Calculated properties

## rhombohedral lanthanum indium scandium oxide LaIn<sub>2</sub>ScO<sub>6</sub> (R3)
optB88-vdW results
electron effective mass: 0.34 m_e